Computed values

| Compound | Space group | System | Method | Result |
|---|---|---|---|---|
| tetragonal MgTl2CdF6 | P4/mmm | under an applied pressure of 6 GPa | GAM | electron effective mass m* 0.48 m0 |
| Hg2Mg3S4Se | R3m | on the lattice of Pb2Mg3S4Se | r²SCAN | directionally averaged hole effective mass (harmonic mean) 0.332 m0 |
| Sc4SnAsTe2 | P2/m | - | MACE-MPA-0 (machine-learned potential) | cell volume per atom 24.5 Å³/atom |
| rhombohedral Sc6MoO12 | R-3 | - | r²SCAN | formation energy from the elements -3.53 eV per atom |
| Li2ReCl6 | P-31m | on the lattice of Li2ReBr6 | PBEsol+SOC | maximum local spin moment 2.225 μ_B; maximum on-site orbital magnetic moment (absolute value) 0.086 μ_B |
| tetragonal PuSe2 (plutonium diselenide) | P4/nmm | under biaxial strain of +1.5% in the (001) plane | PBEsol+SOC | total magnetic moment per atom 1.53 μ_B/atom |
| rhombohedral ZrTiV3Pt | R3m | - | r²SCAN+rVV10 | cell volume per atom 15.7 Å³/atom |
| 2H-LiTaS2 | - | - | r²SCAN | cell volume per atom 15.8 Å³/atom |